Calculated properties

PET-MAD-S 1.6 (machine-learned potential) run on LaLu3N2Se2F2 (space group Cm, no. 8), ε_biax = -0.5% in the (010) plane finished: mean atomic volume = 18.8 A^3/atom
r2SCAN run on Al2Ga2PAs2Sb (space group P1, no. 1) finished: mean atomic volume = 23.6 A^3/atom